First-principles data

With DFT (PBEsol), we obtain for tungsten phosphide [I4$_{1}$md] a density of states within about 0.2 eV of the Fermi level of 0.530 states/eV per atom, a mean Fermi velocity of 4.826 10⁵ m/s, a shear modulus (Hill average) of 124.6 GPa, a Young's modulus (Hill average) of 322.7 GPa, an energy relative to the Pnma structure of 13.71 meV/atom and a Poisson's ratio (Hill average) of 0.294.
Calculations on TaW$_{3}$S$_{8}$ [P$\bar{6}$m2] with r2SCAN+rVV10 (remark: doubtful) yield a density of states within about 0.4 eV of the Fermi level of 0.178 states/eV per atom.
With PET-OMAD-S (machine-learned potential), we obtain for Ag$_{2}$Ge$_{3}$ [P6$_{3}$/mmc] a lowest optical phonon at the zone centre (negative if imaginary) of 16.77 cm⁻¹.
Calculations on BaPbHgO$_{2}$Br$_{2}$ [Cm] with HSE06 hybrid DFT yield an electron effective mass of 0.71 electron masses.
Calculations on PdGeTe$_{3}$ [C2/m] with r2SCAN+rVV10 (remark: doubtful: two programs disagree under rev-vdW-DF2) yield a lattice constant c of 9.967 Å.
With DFT (PBEsol), we obtain for Si$_{2}$SO$_{3}$ [Cc] (P1 order with 54% unlike pairs) a volume of 16 Å³ per atom.
With r2SCAN-L, we obtain for CaNi$_{2}$Pd$_{2}$Ga$_{6}$ [Amm2] a density of states within about 0.4 eV of the Fermi level of 0.374 states/eV per atom.
Calculations on Ba$_{6}$InAu [I4/mmm] with DFT (PBEsol) yield a density of states within about 0.2 eV of the Fermi level of 1.079 states/eV per atom.
With r2SCAN meta-GGA, we obtain for K$_{2}$ZrTaS$_{6}$ [Fm$\bar{3}$m] a density of 3.745 g/cm³, a mean distance to the nearest neighbour of 2.642 Å, a lattice constant a of 9.874 Å and a mean distance from the S site to its 2 nearest neighbours of 2.468 Å.
With DFT (PBEsol), we obtain for CdCo$_{7}$O$_{8}$ [P3m1] (remark: not the ground state) a magnetic moment of 1.2 μB per atom.
Calculations on C$_{14}$H$_{12}$Cl$_{6}$Si$_{2}$ [P$\bar{1}$] with PBEsol+D3(BJ) yield a theoretical band gap of 4.1 eV.
With WC, we obtain for MnAs2O6 [P-31m] (spins 120° spiral) a largest spin moment on one atom of 4.505 μB and an energy relative to the parallel start of -18.21 meV per Mn atom.
With optPBE-vdW, we obtain for MgCoCuZn [Pmmm] a density of states within about 0.2 eV of the Fermi level of 0.539 states/eV per atom and a mean Fermi velocity of 3.496 10⁵ m/s.
Calculations on Cs$_{4}$CuAuAs$_{2}$ [C2/m] with B3PW91 yield a theoretical smallest direct gap of 2.115 eV.
Calculations on HgBeP [P63/mmc] with MACE-MPA-0 (machine-learned potential) yield a volume of 18 Å³ per atom.
Calculations on Sr$_{2}$Ni$_{3}$ZnGa$_{4}$ [P$\bar{4}$m2] with r2SCAN meta-GGA yield a lowest optical phonon at the zone centre (negative if imaginary) of 50.29 cm⁻¹.
With MS-PBEl, we obtain for WZnAl$_{2}$ [I$\bar{4}$m2] a volume of 15 Å³ per atom.
With DFT (PBEsol), we obtain for lanthanum ferrite [Imma] (-0.8% biaxial strain in the (001) plane) (remark: doubtful) an energy relative to the unstrained cell of 1.276 meV/atom and a mean in-plane stress, positive in tension of -2.367 GPa.
With r2SCAN meta-GGA, we obtain for cobalt(III) selenide [P2$_{1}$/m] (+1% uniaxial strain along [001]) a volume of 17 Å³ per atom.
Calculations on Nb7Pt [I4/mmm] with DFT (PBEsol) yield a volume of 17 Å³ per atom.
With DFT (PBEsol), we obtain for Cd2SbCl [R3m] a volume of 32 Å³ per atom.
Calculations on MgSn$_{2}$Se$_{3}$ [C2/m] (Imm2 order) with r2SCAN meta-GGA yield a volume of 25 Å³ per atom.
With rVV10, we obtain for CoMnO2F2 [Cmmm] (remark: not the ground state) a lowest optical phonon at the zone centre (negative if imaginary) of -50.53 cm⁻¹.
Calculations on LiNbO3-type ZnTiO3 [R3c] with rigid-ion Morse (force field) yield a volume of 10 Å³ per atom.